First-principles data

According to HSE06+MBD-FI (on r2SCAN+rVV10's structures), HfSe3 [P2_1/m] (scheme: MBD-FI, parts: layers) has a HSE06+MBD-FI exfoliation energy of 17.1 meV/Å^2.